Computed values

| compound | case | theory | length of the Ta–N bond that is cleaved in the reaction [Å] | Ta-N Mayer bond order (bond broken by the reaction) | length of the H–N bond that is cleaved in the reaction [Å] | H-N Mayer bond order (bond broken by the reaction) | Ta–N distance (bond formed in the reaction) [Å] | MBO(Ta–N) for the bond formed during the reaction |
|---|---|---|---|---|---|---|---|---|
| product complex of the gas-phase protolysis Ta((CH3)3CN)(N(CH3)2)3 + (CH3)2NNH2 → Ta(CH3N(CH3)NH)((CH3)3CN)(N(CH3)2)2 + HN(CH3)2 | singlet | ωB97X-D3(BJ) | 2.35 | 0.40 | 2.29 | 0.00 | 2.11 | 0.92 |